r2SCAN run on vanadia (V2O5) (Cmm2, #35) finished: ρ = 3.45 g/cm³, decomposition energy ΔEd (compound minus competing phases) = 35 meV/atom, cohesion energy = 5.80 eV atom⁻¹ [experimental value: V2O5 (Pmmn): cohesive energy 5.6292 eV per atom (0 K); V2O5 (α, Pmmn): density 3.4 g/cm³]
PBE run on IrNiPb2O6 (R3m, #160) finished: cell volume per atom = 13 Å³ per atom
r2SCAN run on FePO4 (C2) finished: ρ = 2.26 g/cm³, decomposition energy ΔEd (compound minus competing phases) = 32 meV/atom, cohesion energy = 5.32 eV atom⁻¹ [experimental value: FePO4 (α, trigonal, P3121): density 3.02 g/cm³]
HSE06 run on Cs3TaSnSb4 (P21) finished: calculated electronic band gap = 1.1 eV
r2SCAN run on FeCuTl2F6 (I4/mmm, #139) finished: r²SCAN-calculated μ_0M_s = 0.00 T
PBE run on LiCrVCl6 (Pnn2) finished: calculated electronic band gap = 0.3 eV
r2SCAN run on PdSnF8 (Imm2) finished: net magnetic moment μ = 0.0 μ_B/atom
r2SCAN run on calcium fluoroberyllate (CaBeF4) (I41/amd, #141) finished: net magnetic moment μ = 0.0 μ_B/atom
r²SCAN+D3 run on Hg2As3Br (C2/c, #15) finished: calculated electronic band gap = 1.2 eV
r2SCAN run on Gd2LuH3S3 (P-6m2) finished: ΔHf = -1.7 eV atom⁻¹
r²SCAN+U run on VTi2FeO7 (P-1, #2) finished: highest magnetic moment on any atom = 3.80 μB, μ_0M_s = 0.30 T, energy advantage of parallel spin alignment over the best alternative arrangement = -95 meV per magnetic atom
r2SCAN run on MnSO4F (C2/c, #15) finished: net magnetic moment μ = 0.0 μ_B/atom